Calculations on shear displacement of 1/2[110] across the (001) slip plane in carbon in Fd-3m (interplanar spacing 0.89 Å at the slip plane) with r²SCAN (remark: not checked against measurements) yield an unstable stacking energy, atoms relaxed only perpendicular to the fault plane of 15858 mJ/m², a normalised shear displacement at the peak of the γ-line, out-of-plane relaxation only of 0.5 and an ideal shear strength (atoms relaxed only normal to the slip plane) of 271.34 GPa.